Task: estimate the DFT (LDA) result for a sheet of MoSTe (space group Cm) (2 layers) (remark: doubtful).
Answer: electron effective mass 0.82 electron masses

Q: What does HSE06@PBE give for a (10-10) film of ZnO (zinc monoxide) (thickness t ≈ 11 Å)?
A: The computed smallest direct gap is 2.486 eV.

Task: estimate the PET-OMAD-S (machine-learned potential) result for neutral Y_In in L12 YIn3 (32-site supercell, μ_In at the In-rich limit).
Answer: formation energy 2.16 eV

Task: estimate the DFT-PBEsol result for rock-salt TiN (space group Fm-3m).
Answer: density of states within about 0.4 eV of the Fermi level 0.419 states/eV per atom

Q: What does PET-OMAD-S (machine-learned potential) give for B2NSb (space group P3m1, trigonal)?
A: The volume is 11.7 Å³ per atom.

Task: estimate the revPBE result for ZrGeSi4N8 (space group Pm, monoclinic).
Answer: computed band gap 2.41 eV

Q: What does DFT (LDA) give for Ca2Sc2CP2 (space group P-6m2, hexagonal)?
A: The density of states within about 0.4 eV of the Fermi level is 0.255 states/eV per atom.

Q: What does DFT-PBE give for Ti substituting for Cr in NaCrSe2 (space group R-3m) (1 in 7)?
A: The substitution energy is -1.19 eV.

Q: What does MACE-MPA-0 (machine-learned potential) give for neutral Vac_Hf in Ti2HfCN2 (space group Imm2, orthorhombic) (pure-element reservoirs, 30-atom supercell)?
A: The formation energy is 4.89 eV.

Experimentally, bulk BaFe2As2 (phase not stated) has a band gap of 0 eV (a metal, no gap).
Q: What does DFT-r2SCAN give for a ThCr2Si2-type barium iron arsenide(101) slab (11.4 Å thin film) (remark: doubtful)?
A: The computed band gap is 0.00 eV.

Task: estimate the DFT-PBEsol result for cubic dipotassium hexabromoosmate (remark: doubtful: the result may have an error that comes from the set-up or the analysis).
Answer: density of states within about 0.4 eV of the Fermi level 0.453 states/eV per atom

Q: What does r2SCAN+rVV10 give for N_O in CrReO4 (space group P-43m, cubic) (3.12% N doping)?
A: The net spin moment of the cell is 39 μB and the largest spin moment on one atom is 3.214 μB.

Task: estimate the optB88-vdW result for NbPS (space group Immm, orthorhombic).
Answer: density of states within about 0.2 eV of the Fermi level 0.621 states/eV per atom

Task: estimate the DFT-PBEsol result for Ga_Sn in a sheet of SnSe2 (stannic selenide) (1 out of 12).
Answer: work function 5.98 eV

Task: estimate the PET-OMAD-S (machine-learned potential) result for neutral B_i in TiMoN2 (space group P-3m1, trigonal) (pure-element reservoirs, 36-atom supercell).
Answer: formation energy 2.31 eV

Q: What does PET-OMat-S (machine-learned potential) give for a sheet of MoReS4 (space group Pmmn) (1 layer) (remark: doubtful: it includes the strain energy of another functional's geometry)?
A: The formation energy is -0.63 eV per atom.

Q: What does MACE-MPA-0 (machine-learned potential) give for Pb_Ga in GaAlO3 (space group R-3, rhombohedral) (1 out of 8)?
A: The substitution energy is 4.13 eV.

Q: What does optB88-vdW give for neutral Vac_S in ordered WS0.5Se1.5 (space group P-1, triclinic) (pure-element reservoirs, 24-atom supercell) (remark: doubtful: it includes the strain energy of another functional's geometry)?
A: The formation energy is 3.58 eV.

Task: estimate the DFT-PBE result for LaPdGa3 (space group I-4m2, tetragonal).
Answer: density of states within about 0.4 eV of the Fermi level 0.402 states/eV per atom

Task: estimate the MACE-MPA-0 (machine-learned potential) result for a sheet of In2Ga4Se3S3.
Answer: energy of mixing from In2SeS and Ga2SeS as such sheets 6.840 meV/atom

Task: estimate the LAK result for AlAg (space group P4/mmm) (remark: doubtful: it includes the strain energy of another functional's geometry).
Answer: energy of mixing from Al and Ag in the Fm-3m structure 123.8 meV/atom

Q: What does HSE06@PBE give for ordered CdS0.5Se0.5 (space group P3m1, trigonal)?
A: The computed smallest direct gap is 1.599 eV.

Q: What does PBE+D3(BJ) give for a sheet of ZrTiN2Cl2 (space group Pmm2, orthorhombic) (1 ML)?
A: The mean distance to the nearest neighbour is 2.212 Å, the height between the outermost atoms is 5.467 Å, the lattice constant a is 3.392 Å and the lattice constant b is 4.023 Å.

Task: estimate the DFT-r2SCAN result for TiSn3S4Te3Se (space group Cm, monoclinic).
Answer: density of states within about 0.4 eV of the Fermi level 0.284 states/eV per atom

Q: What does WC give for neutral Vac_Au in cubic Laves phase Au2Bi (periodic cell with 24 atoms) (remark: doubtful)?
A: The density of states within about 0.4 eV of the Fermi level is 0.289 states/eV per atom.

Task: estimate the HSE03 result for a sheet of GeSe (germanium(II) selenide).
Answer: computed band gap 1.45 eV

Q: What does WC give for a sheet of Hf2Sn2Te3SSe4?
A: The density of states within about 0.4 eV of the Fermi level is 0.292 states/eV per atom.

Task: estimate the DFT-PBEsol result for Mg2Zn (space group C2/m).
Answer: volume 19.2 Å³ per atom

Q: What does DFT-r2SCAN give for HfTiSn2S8 (space group C2/m, monoclinic) (remark: doubtful: it includes the strain energy of another functional's geometry)?
A: The energy of mixing from TiSnS4 and HfSnS4 in the Imma structure is 2.542 meV/atom.

Q: What does DFT-PBEsol give for a L12 LaPd3(111) slab (9.6 Å thin film)?
A: The surface energy is 1.31 J/m².

Task: estimate the DFT-r2SCAN result for the (10-10) surface of Cr2GaC MAX phase (space group P63/mmc) (4.9 Å film) (remark: doubtful).
Answer: work function 4.55 eV

Q: What does RPBE give for a LiBC5(010) slab (space group Amm2, orthorhombic) (7.6 Å thin film)?
A: The electron affinity is 4.52 eV.